Computed values

P42/nmc Hf0.5Zr0.5O2 containing 6.25 cation% La, 3.12 cation% Ce and compensating vacancies on 1.56% of O sites, stress-free, one quasi-random Zr15Hf14La2CeO63 cell | GGA-PBEsol (remark: the same calculation in r2SCAN+rVV10 missed its lab check) | energy difference from the polar Pca2_1 phase, E − E(Pca2_1): 10.3 meV per formula unit